| Formula | Space group | Case | experiment | Method | Remark | Result |
|---|---|---|---|---|---|---|
| InBr | Cmcm | Hg substituting for In, 1 in 12 | - | PBE | - | lattice parameter a 4.705 Å; cell length b 12.64 Å; c-axis lattice parameter 4.433 Å; mean dopant–neighbour distance over the 5 closest atoms 3.364 Å; relative change in volume per atom -3.708 % |
| (11$\bar{2}$0)-oriented trigonal ordered Ga$_{0.5}$Al$_{0.5}$P surface | P3m1, trigonal | 3.8 Å film | - | HSE06@PBE | - | EA 3.47 eV |
| (100)-oriented orthorhombic ordered Ga$_{0.6}$Al$_{0.4}$As$_{0.2}$Sb$_{0.8}$ surface | Imm2, orthorhombic | 4.3 Å film | - | PBEsol | - | E$_{surf}$ 0.51 J/m2 |
| monoclinic CoV$_{2}$O$_{6}$ (cobalt metavanadate) | C2/m, monoclinic | Mo$_{V}$ center, 1 in 6 | - | PBEsol+U | - | net spin magnetic moment per cell 8 μ_B; maximum site-projected spin moment 2.628 μ_B |
| trigonal ordered Cd$_{0.5}$Zn$_{0.5}$S | P3m1, trigonal | Bi$_{S}$ center (next to 3 Cd and 1 Zn), 1 in 18 | - | PBEsol | doubtful: the moment doesn't fit the electron count, so bands are partly filled on this k-mesh | net spin magnetic moment per cell 0.777 μ_B; maximum site-projected spin moment 0.212 μ_B |
| (110)-oriented chalcopyrite magnesium silicon arsenide surface | - | 6.3 Å film | - | WC | doubtful: it includes the strain energy of another functional's geometry | E$_{surf}$ 0.74 J/m2 |
| (11$\bar{2}$0)-oriented rhombohedral ordered HgSe$_{0.5}$Te$_{0.5}$ surface | R3m, rhombohedral | 9.1 Å film | - | r2SCAN | - | average distance from each atom to its closest neighbor 2.659 Å; z$_{max}$ − z$_{min}$ of the slab's atomic positions 7.603 Å; shortest interatomic distance 2.603 Å |
| NbWAlC | P-6m2 | B substituting for C, 1 in 8 | - | PET-OMat-S (machine-learned potential) | - | ΔE$_{sub}$ -0.20 eV |
| orthorhombic AlOCl (aluminium oxychloride) | Pmmn, orthorhombic | - | - | PBE0@PBE | - | computed largest E$_{g}$ near the Fermi energy 8.202 eV; computed energy of the lowest unoccupied state relative to the highest occupied state 8.202 eV |
| CoNiSi4 | C2/m | - | - | PBE | - | near-Fermi-level density of states (DOS, window half-width ≈ 0.4 eV) 0.197 states/eV per atom |
| rhombohedral ordered Hg$_{0.2}$Zn$_{0.8}$S | R3m, rhombohedral | - | - | PBEsol | - | average electron effective mass 0.13 m0 |
| hexagonal Cu$_{2}$Th | P6/mmm, hexagonal | - | - | MACE-MPA-0 (machine-learned potential) | - | isotropic shear modulus μ (Hill approximation) 31.59 GPa; Young's modulus E in the Hill approximation 85.84 GPa; elastic stiffness coefficient c$_{11}$ 149.6 GPa; elastic stiffness coefficient c$_{12}$ 84.72 GPa; elastic stiffness coefficient c$_{13}$ 78.57 GPa; elastic stiffness coefficient c$_{33}$ 131.7 GPa |
| Nb2AlN3 | C2/m | (100) surface, 9.3 Å film | - | PBEsol | - | E$_{surf}$ 2.88 J/m2 |
| monoclinic Ga$_{2}$InAsP$_{2}$ | Cc, monoclinic | - | - | r2SCAN | - | hole conductivity effective mass (directional harmonic mean) 0.191 m0; enthalpy of mixing ΔH$_{mix}$ from the Cc end members Ga$_{3}$AsP$_{2}$ and In$_{3}$AsP$_{2}$ 17.64 meV/atom |
| monoclinic NiAl$_{3}$ (nickel trialuminide) | C2/m, monoclinic | (010) slab, 5.6 Å film | - | PBEsol | doubtful: the average over energy may be far from the value at the Fermi level itself, and can even change the other way | near-Fermi-level density of states (DOS, window half-width ≈ 0.2 eV) 0.584 states/eV per atom |
| InP (indium phosphide) | - | (110) slab, 12.5 Å film | surface energy = 0.86 J/m² (single crystal, (110) face, indentation bend fracture) | CHGNet 0.3.0 (machine-learned potential) | - | E$_{surf}$ 0.20 J/m2 |